DFT results

Compound & Functional & Remark & Result \\
\hline
amorphous AlLaO3 on GaAs(001) & r2SCAN with dielectric-dependent hybrid r2SCAN band edges & a learned potential made the glass; this method failed its lab check & band offset VBM(GaAs) − VBM(AlLaO$_3$) 2.78 eV; internal photoemission barrier 3.48 eV \\
largely disordered Sr$_3$Ag/amorphous HfO$_2$, interfacial oxygen 4.5 nm⁻² & r2SCAN with HSE06 band edges & a learned potential made the glass; doubtful & Schottky barrier to the valence band 4.528 eV \\
4H-SiC/amorphous Ti$_{0.7}$Si$_{0.3}$O$_2$ interface & r2SCAN with hybrid band edges & a learned potential made the glass & band offset VBM(4H-SiC) − VBM(Ti$_{0.7}$Si$_{0.3}$O$_2$) 2.476 eV \\
crystalline TiAlN$_2$/amorphous HfO$_2$, interfacial oxygen 2 nm⁻² & r2SCAN with HSE06 band edges & a learned potential made the glass; doubtful & Schottky barrier to the valence band 4.037 eV \\
crystalline Pd$_3$Ir/amorphous Al$_2$O$_3$, interfacial oxygen 4.5 nm⁻² & r2SCAN with HSE06 band edges & a learned potential made the glass; doubtful & Schottky barrier to the valence band 2.536 eV \\
4H-SiC/amorphous Lu$_{0.7}$Ba$_{0.3}$O$_{1.35}$ interface & r2SCAN with hybrid band edges & a learned potential made the glass & band offset VBM(4H-SiC) − VBM(Lu$_{0.7}$Ba$_{0.3}$O$_{1.35}$) 1.847 eV \\
PdW/amorphous SiO$_2$ & r2SCAN with HSE06 band edges & a learned potential made the glass; doubtful & Schottky barrier to the valence band 4.77 eV \\
Zr/amorphous SiO$_2$ & r2SCAN with HSE06 band edges & a learned potential made the glass; doubtful & Schottky barrier to the valence band 5.543 eV \\
crystalline MoRu/amorphous ZrO$_2$ & r2SCAN with HSE06 band edges & a learned potential made the glass; doubtful & Schottky barrier to the valence band 3.732 eV \\
monolayer BiOI on Sb(0001) & r2SCAN+rVV10 with HSE06 band edges & this method failed a lab check: a barrier's change between two contacts, against spectra & Schottky barrier to the valence band 2.312 eV \\
Pm-3m CuAu3(111) on R-3m Bi2Se3(0001) & r2SCAN+rVV10 with HSE06 band edges & this method failed a lab check: a barrier's change between two metals on one substrate & Schottky barrier to the valence band 1.03 eV \\
FeRu/amorphous SiO$_2$ & r2SCAN with HSE06 band edges & a learned potential made the glass; doubtful & Schottky barrier to the valence band 4.827 eV \\
GaN/amorphous Hf$_2$La$_2$O$_7$ interface & r2SCAN with hybrid band edges & a learned potential made the glass & band offset VBM(GaN) − VBM(Hf$_2$La$_2$O$_7$) 0.696 eV \\
Au$_3$Ru/amorphous HfO$_2$ & r2SCAN with HSE06 band edges & a learned potential made the glass; doubtful & Schottky barrier to the valence band 3.077 eV \\
amorphous Ba0.6Si0.4O1.4 on 4H-SiC & r2SCAN with hybrid band edges & a learned potential made the glass & band offset VBM(4H-SiC) − VBM(Ba$_{0.6}$Si$_{0.4}$O$_{1.4}$) 2.07 eV \\
AlV/amorphous HfO$_2$ & r2SCAN with HSE06 band edges & a learned potential made the glass; doubtful & Schottky barrier to the valence band 4.265 eV \\
Ba$_3$Mo/amorphous ZrO$_2$ & r2SCAN with HSE06 band edges & a learned potential made the glass; doubtful & Schottky barrier to the valence band 4.354 eV \\
GaN/amorphous Al$_{0.8}$Sn$_{0.2}$O$_{1.6}$ interface & r2SCAN with hybrid band edges & a learned potential made the glass & band offset VBM(GaN) − VBM(Al$_{0.8}$Sn$_{0.2}$O$_{1.6}$) 1.509 eV \\
GaN/amorphous Dy$_{0.8}$Ta$_{0.2}$O$_{1.7}$ interface & r2SCAN with hybrid band edges & a learned potential made the glass; 4f levels left out & band offset VBM(GaN) − VBM(Dy$_{0.8}$Ta$_{0.2}$O$_{1.7}$) 0.981 eV \\
crystalline OsW/amorphous ZrO$_2$, interfacial oxygen 4.5 nm⁻² & r2SCAN with HSE06 band edges & a learned potential made the glass; doubtful & Schottky barrier to the valence band 3.429 eV \\
GaMo on amorphous Al2O3 & r2SCAN with HSE06 band edges & a learned potential made the glass; doubtful & Schottky barrier to the valence band 4.152 eV \\
crystalline Zr$_3$Cd/amorphous Al$_2$O$_3$ & r2SCAN with HSE06 band edges & a learned potential made the glass; doubtful & Schottky barrier to the valence band 4.693 eV \\
largely disordered Ta3Ba on amorphous HfO2 & r2SCAN with HSE06 band edges & a learned potential made the glass; doubtful & Schottky barrier to the valence band 4.611 eV \\
crystalline Ir$_3$Re/amorphous Al$_2$O$_3$ & r2SCAN with HSE06 band edges & a learned potential made the glass; doubtful & Schottky barrier to the valence band 3.503 eV \\
crystalline Nb$_3$YN$_4$/amorphous HfSiO$_4$, interfacial oxygen 2 nm⁻² & r2SCAN with HSE06 band edges & a learned potential made the glass; doubtful & Schottky barrier to the valence band 4.236 eV \\
crystalline Mo3Ta on amorphous ZrO2 with 7 O/nm² between them & r2SCAN with HSE06 band edges & a learned potential made the glass; doubtful & Schottky barrier to the valence band 3.88 eV \\
largely disordered Zn/amorphous Al$_2$O$_3$, interfacial oxygen 7 nm⁻² & r2SCAN with HSE06 band edges & a learned potential made the glass; doubtful & Schottky barrier to the valence band 3.848 eV \\
crystalline AlMg/amorphous Al$_2$O$_3$ & r2SCAN with HSE06 band edges & a learned potential made the glass; doubtful & Schottky barrier to the valence band 5.11 eV \\
amorphous Hf0.8Sc0.2O1.9 on 4H-SiC & r2SCAN with hybrid band edges & a learned potential made the glass & band offset VBM(4H-SiC) − VBM(Hf$_{0.8}$Sc$_{0.2}$O$_{1.9}$) 2.198 eV \\
BaCa/amorphous SiO$_2$ & r2SCAN with HSE06 band edges & a learned potential made the glass; doubtful & Schottky barrier to the valence band 6.402 eV \\
crystalline Ag on amorphous HfO2 & r2SCAN with HSE06 band edges & a learned potential made the glass; doubtful & Schottky barrier to the valence band 3.707 eV \\
crystalline LuZr/amorphous ZrO$_2$, interfacial oxygen 2 nm⁻² & r2SCAN with HSE06 band edges & a learned potential made the glass; doubtful & Schottky barrier to the valence band 4.401 eV \\